Within r2SCAN, Hf2Si3S in Cmcm is found to have a G of 101 GPa and an E of 245 GPa. LiGaGeSe4 in I-4 was studied in r²SCAN+rVV10, where its G equals 16 GPa and its E equals 40 GPa. Within r²SCAN+rVV10, Li3BiO3 in R-3 is found to have a G of 26 GPa and an E of 60 GPa. Within r2SCAN, KBaScWO6 in P42/mmc is found to have a G of 100 GPa and an E of 249 GPa. Within r²SCAN+rVV10, CsRbTe in F-43m is found to have a G of 4 GPa and an E of 11 GPa. Sc17HfZr7Al15C32 in Cm was studied in r2SCAN, where its G equals 122 GPa and its E equals 296 GPa. K2SbAsF10 in P1 was studied in r²SCAN+rVV10, where its G equals 9 GPa and its E equals 23 GPa. tantalum tungsten carbide (Ta2WC2) in Pnma was studied in r2SCAN, where its G equals 165 GPa and its E equals 421 GPa. actinium nickel germanide (AcNiGe) in I41md was studied in r2SCAN, where its G equals 34 GPa and its E equals 90 GPa. Within r2SCAN, intermetallic MgRhGa2 in Cmcm is found to have a G of 54 GPa and an E of 137 GPa. Within r2SCAN, K3Li4Ba4Zn4GaF24 in R3m is found to have a G of 36 GPa and an E of 91 GPa. Within r2SCAN, intermetallic RhAuPb2 in P-3m1 is found to have a G of 26 GPa and an E of 72 GPa.